Simulation summary

| Crystal | System | Method | Remark | Core-level Ga 2p binding-energy shift (relative to its element's mean in the defect-free film, mean over 6 sites where that is Ga) [eV] | Core-level Ga 2p binding-energy shift (relative to its element's mean in the defect-free film, lowest of 6 sites where that is Ga) [eV] | Core-level Ga 2p binding-energy shift (relative to its element's mean in the defect-free film, highest of 6 sites where that is Ga) [eV] |
|---|---|---|---|---|---|---|
| amorphous InGaZnO₄ quenched at 3 K/ps | metal atom (of those within 4 Å) whose 1s level changes most at an O vacancy (charge +2) | HSE06 ΔSCF on r²SCAN geometries | not checked against measurements; a learned potential made the glass; without the cell's charged background, about 0.2 eV higher per unit of positive charge; some sites aren't minima in HSE06; some sites include a lasting rearrangement of the glass | 0.44 | -0.46 | 1.06 |